At the AM05 level, orthorhombic ordered Cd₀.₇₅Hg₀.₂₅Te (No. 25) (remark: doubtful: it includes the strain energy of another functional's geometry) shows a ΔEf of -0.35 eV atom⁻¹. At the MACE-MPA-0 (machine-learned potential) level, Y4O3 (I4/mmm) shows a ΔEf of -2.51 eV atom⁻¹. At the LDA level, rhombohedral Sc₂Fe₃Ir (No. 166) (parallel spins) shows a calculated band gap Eg of 0.00 eV. At the GGA-PBEsol level, Fe2SiGe (P21) shows a N(E) within ~0.2 eV of EF of 0.968 states/eV per atom, a spin polarization around the Fermi energy of -33.99 % and a maximum local spin moment of 0.975 Bohr magnetons. At the HSE06+D3 level, C5H8Te3 (C2/c) shows a conduction-band effective mass of 1.04 m_0. At the HSE level, cubic Zn₆MnO₈ (No. 225) (remark: doubtful: it includes the strain energy of another functional's geometry) shows a ΔEf of -1.49 eV atom⁻¹. According to DD-PBE0, trigonal Ca₂ZnS₃ (No. 164) has a calculated minimum direct energy gap of 3.986 eV. At the r²SCAN level, trigonal SnGe₄Si₇ (No. 156) (+3% biaxial strain parallel to (0001), zero out-of-plane strain) shows an E_strained − E_unstrained of 23.34 meV per atom and an average in-plane stress (tensile positive) of 5.419 GPa. At the GGA-PBEsol level, orthorhombic RhCo₃ (No. 44) shows a θD from the mean sound velocity of 503.4 K. At the GAM level, chloranil (C₆Cl₄O₂) (+1.5% biaxial strain parallel to (001), zero out-of-plane strain) shows a harmonic average of the effective mass of holes over crystal directions of 3.113 m_0. According to GGA-PBEsol, tetragonal tricesium hexafluoroaluminate (Cs₃AlF₆) (No. 139) has a calculated band gap Eg of 5.76 eV. At the r²SCAN level, Ta2Co3NiSi6 (R3m) shows an a of 3.831 Å, a lattice parameter c of 39.11 Å, a density of 7.678 g/cm³, an avg. NN distance rNN of 2.314 Å, a shortest center-to-vertex distance in the Ni coordination polyhedron of 2.343 Å and a longest Ni–neighbour distance in the first coordination sphere of 2.356 Å. At the mBEEF level, triclinic C₁₀H₈BrNO₂S (No. 2) (remark: doubtful: it includes the strain energy of another functional's geometry) shows a ΔEf of -0.13 eV atom⁻¹. At the rev-vdW-DF2 level, Sc4LiAg3 (P4/mmm) (remark: doubtful: it includes the strain energy of another functional's geometry) shows a ΔEf of -0.16 eV atom⁻¹. At the DSH level, tetragonal MgSc₂SiN₄ (No. 121) (with the lattice vectors of MgGa₂SiN₄) shows a calculated minimum direct energy gap of 4.761 eV. At the AM05+SOC level, Sc3CoZn2 (P4/mmm) shows a N(E) within ~0.2 eV of EF of 0.818 states/eV per atom and a maximum local spin moment of 0.004 Bohr magnetons.